[HSE] Rb2AgRhF6 in Fm-3m: calculated VBM–CBM gap = 3.8 eV
[GGA-PBEsol] Rh₅VNb₄ in P4/mmm, -1.5% biaxial strain in the (001) plane: calculated VBM–CBM gap = 0.0 eV